amorphous Ga-Zn oxide (Ga:Zn = 1:1), O atom (bonded to 1 Ga and 2 Zn; 3.28 Å from the defect) at interstitial H (charge -1; as a hydroxyl; nearest metals Zn at 2.5 Å, Ga at 2.5 Å, Zn at 2.5 Å, Ga at 2.6 Å and Ga at 3.0 Å)
functional: r²SCAN
remark: not checked against measurements; a learned potential made the glass; metals trap two of the electrons; includes a lasting rearrangement of the glass; without the cell's charged background, about 0.2 eV higher per unit of positive charge; with the core hole its sign may differ
initial-state contribution to the O 1s binding energy shift from the average over O atoms in the defect-free film: -0.29 eV
O 1s BE shift (initial state only, same atom, defective minus pristine): 0.18 eV

amorphous mixed oxide of indium, gallium and zinc in the atomic proportions 3:2:1, O atom (bonded to 1 In, 1 Ga and 1 Zn; 2.88 Å from the defect) at interstitial H (charge -1; as H on metal; nearest metals In at 1.8 Å, In at 2.2 Å, Zn at 2.8 Å, In at 3.2 Å and Ga at 3.4 Å)
functional: r²SCAN
remark: not checked against measurements; a learned potential made the glass; usually not the lowest form at this charge; without the cell's charged background, about 0.2 eV higher per unit of positive charge; with the core hole its sign may differ
initial-state contribution to the O 1s binding energy shift from the average over O atoms in the defect-free film: -0.23 eV
O 1s BE shift (initial state only, same atom, defective minus pristine): -0.16 eV